Formula; System; Method; Remark; Result
polar orthorhombic (Pca21) HfO2 with Si on 6.25% of the cation sites, with the dopants filling adjacent cation planes in turn, normal to the polar phase's b axis; stress-free, Hf30Si2O64 cell, uniform polarization reversal through the tetragonal structure; r²SCAN+rVV10; "this method missed its lab check; the path passes a structure below both polar states; real films switch at far lower fields"; "forward-switching intrinsic E_c, from the steepest gradient of the energy–polarization path 8.5 MV/cm; E_c,int from the path's maximum slope, backward direction 8.0 MV/cm"
dissociative electron capture by gaseous WCl₅(C₂H₄) to form the WCl₅⁻ anion and neutral C₂H₄; -; PBE0-D3(BJ)//ωB97X-D3(BJ); not checked against measurements; thermochemical onset at 0 K -2.94 eV
CH₂/Mo₃Si(110) (Si-terminated); -; rev-vdW-DF2; -; "d_min(C–Si), adsorbate C to surface Si 1.88 Å; d_min(C–Mo), adsorbate C to surface Mo 2.21 Å; C-H bond length of the adsorbed species 1.10 Å"
P42/nmc Hf₀.₅Zr₀.₅O₂ containing 12.5 cation% La, 6.25 cation% Si and compensating vacancies on 3.12% of O sites; zero pressure, one Hf₁₃Zr₁₃La₄Si₂O₆₂ SQS; r²SCAN+rVV10; the tetragonal cell is distorted, and is tetragonal only on average; "effective coordination number of lanthanum 7.6; mean bond length around La 2.433 Å; effective coordination number of hafnium 6.8; mean bond length around Hf 2.149 Å; effective coordination number of zirconium 6.5; mean bond length around Zr 2.143 Å"